* MgV4O8 (Pm): r2SCAN+U and HSE06 elastic constant C11 246 GPa, elastic constant C12 103 GPa, elastic constant C13 121 GPa, elastic constant C22 290 GPa, elastic constant C23 83.6 GPa, elastic constant C33 210 GPa
* tetragonal AgInSiSe4 (I-4): r2SCAN+rVV10 and r2SCAN elastic constant C11 55.1 GPa, elastic constant C12 28.5 GPa, elastic constant C13 31.4 GPa, elastic constant C33 51.9 GPa, elastic constant C44 25.7 GPa, elastic constant C66 28.3 GPa
* tetragonal ordered Hg0.5Cd0.5S (P-4m2): r2SCAN+rVV10 and r2SCAN elastic constant C11 88.3 GPa, elastic constant C12 43.0 GPa, elastic constant C13 57.5 GPa, elastic constant C33 71.7 GPa, elastic constant C44 21.5 GPa, elastic constant C66 7.7 GPa
* tetragonal CH3LaO7S (P43): r2SCAN+rVV10 and r2SCAN elastic constant C16 1.6 GPa
* tetragonal AgScCr2O8 (I-4m2): DFT (r2SCAN) elastic constant C11 181 GPa, elastic constant C12 46.2 GPa, elastic constant C13 87.1 GPa, elastic constant C33 227 GPa, elastic constant C44 24.9 GPa, elastic constant C66 13.6 GPa
* orthorhombic Cs2Al2As2O7 (Imm2): DFT (r2SCAN) elastic constant C11 137 GPa, elastic constant C12 26.8 GPa, elastic constant C13 40.5 GPa, elastic constant C22 59.8 GPa, elastic constant C23 41.7 GPa, elastic constant C33 68.1 GPa
* Mg2ZnAs2 (P3m1): DFT (r2SCAN) elastic constant C11 123 GPa, elastic constant C12 47.0 GPa, elastic constant C13 32.3 GPa, elastic constant C33 105 GPa, elastic constant C44 23.5 GPa, elastic constant C14 -9.6 GPa
* AgGaSeS (Cc): DFT (r2SCAN) elastic constant C44 23.0 GPa, elastic constant C55 23.5 GPa, elastic constant C66 14.0 GPa, elastic constant C15 -6.1 GPa, elastic constant C25 1.0 GPa, elastic constant C35 -3.7 GPa